Simulation summary

BEEF-vdW on rev-vdW-DF2 geometries run on bare Cu(100), ordered monolayer of the thiol C8H18S (R-SH → RS* + ½ H2, R = octyl), 4.51 molecules per nm², 2 per cell (remark: not checked against measurements; without the metal adatoms that real thiolates bind) finished: per-molecule reaction energy ΔEr (from the uncoated surface and gaseous reactant, ΔEr < 0 favorable) = -1.52 eV
rev-vdW-DF2 run on pristine α-Al2O3(0001), ordered monolayer of the amine C8H19N (R-NH2 → RNH2*, R = octyl), 2.56 molecules per nm², 1 per cell (remark: not checked against measurements) finished: per-molecule reaction energy ΔEr (from the uncoated surface and gaseous reactant, ΔEr < 0 favorable) = -2.40 eV, SAM formation energy per area vs the unfunctionalized surface and gas-phase precursor (favorable when negative) = -6.1 eV/nm²
rev-vdW-DF2 run on pristine W(110), ordered monolayer of the amine C10H6F17N (R-NH2 → RNH2*, R = 1H,1H,2H,2H-perfluorodecyl), 3.54 molecules per nm², 1 per cell (remark: not checked against measurements) finished: per-molecule reaction energy ΔEr (from the uncoated surface and gaseous reactant, ΔEr < 0 favorable) = -1.88 eV, SAM formation energy per area vs the unfunctionalized surface and gas-phase precursor (favorable when negative) = -6.6 eV/nm², WF of the uncoated surface = 5.07 eV
BEEF-vdW on rev-vdW-DF2 geometries run on clean monoclinic HfO2(-111), ordered monolayer of the amine C8H19N (R-NH2 → RNH2*, R = octyl), 2.29 molecules per nm², 1 per cell (remark: not checked against measurements) finished: per-molecule reaction energy ΔEr (from the uncoated surface and gaseous reactant, ΔEr < 0 favorable) = -1.57 eV